Simulation summary

wurtzite aluminum nitride (space group P63mc), Al-site Y complexed with Al-site Zr (Y_Al–Zr_Al), charge 0, spin 1/2, about Cs symmetry, nucleus: Al with 4 N at 1.84 to 1.90 Å, 5.59 Å from the atom with the most spin, mean of 2 alike / DD-PBE0 on HSE06 geometries / ²⁷Al quadrupolar coupling constant 3.36 MHz / ∫(ρ↑ − ρ↓) dV over the atom's Voronoi cell 0.001 electrons